DFT results

Crystal & Space group & Method & Result & observed \\
\hline
Ge2SeS & Pmc21 & PBEsol & density 5.147 g/cm³; mean distance to the nearest neighbour 2.492 Å; lattice constant a 3.725 Å; lattice constant b 5.712 Å; lattice constant c 7.770 Å; mean distance from the Ge site to its first shell of neighbours 2.889 Å & - \\
rhombohedral GeSb$_2$Te$_4$ & R3m & r²SCAN+rVV10 & density 6.302 g/cm³; mean distance to the nearest neighbour 2.966 Å; lattice constant a 4.244 Å; lattice constant c 41.88 Å; shortest distance from Ge to another atom 2.820 Å & GeSb2Te4 (stable, layered, R-3m): density 6.467 g/cm³ (calculated from lattice parameters) \\
orthorhombic Fe$_2$Ga & Cmmm & PBEsol & density 8.481 g/cm³; mean distance to the nearest neighbour 2.389 Å; lattice constant a 4.044 Å; lattice constant b 7.012 Å; lattice constant c 2.505 Å; mean distance from the Ga site to its 14 nearest neighbours 2.630 Å & - \\
monoclinic TaTiSiGe & Pm & PBEsol & density 8.933 g/cm³; mean distance to the nearest neighbour 2.522 Å; lattice constant a 5.042 Å; lattice constant b 3.727 Å; lattice constant c 6.519 Å; β of the conventional cell 90.38 ° & - \\
WPtS2Se2 & Imm2 & PBE & density 7.508 g/cm³; mean distance to the nearest neighbour 2.430 Å; lattice constant a 6.827 Å; lattice constant b 7.516 Å; lattice constant c 10.36 Å; mean distance from the W site to its 6 nearest neighbours 2.511 Å & - \\
monoclinic AgBi$_2$ & P2$_1$/m & PBEsol & density 10.50 g/cm³; mean distance to the nearest neighbour 3.040 Å; lattice constant a 6.281 Å; lattice constant b 4.431 Å; lattice constant c 6.281 Å; β of the conventional cell 107.9 ° & - \\
monoclinic ordered Ba$_{0.5}$Sr$_{0.5}$ZrO$_3$ & Pm & PBE & density 5.633 g/cm³; mean distance to the nearest neighbour 2.225 Å; lattice constant a 4.195 Å; lattice constant b 5.938 Å; lattice constant c 5.956 Å; β of the conventional cell 90.09 ° & - \\
trigonal ordered Cd$_{0.5}$Hg$_{0.5}$BeS$_2$ & P3m1 & PBEsol & density 4.963 g/cm³; mean distance to the nearest neighbour 2.230 Å; lattice constant a 3.730 Å; lattice constant c 12.75 Å; mean distance from the Be site to its 4 nearest neighbours 2.199 Å & - \\